We ran DFT-r2SCAN on Mg₂ZnGa₉ (space group P4/mmm) and found that its heat of formation is 0.02 eV atom⁻¹. We ran DFT-r2SCAN on Ta₂V₃Co (space group R3̄m) and found that its heat of formation is -0.17 eV atom⁻¹.